DFT results

We ran HSE06 on a regular Si-O bond near the interface of SiO2 on the polar faces of 4H-SiC (model 3) (0.2 Å into the amorphous SiO2 from interface 1, the Si face, (0001), of 4H-SiC against SiO2, total charge 0, reaction: Si-O + HF → Si-F + H-O) (remark: one path at one site in one model; not checked against measurements) and found that its forward activation energy is 0.79 eV, its reverse activation energy is 1.61 eV and its ΔE = E_final − E_initial is -0.82 eV.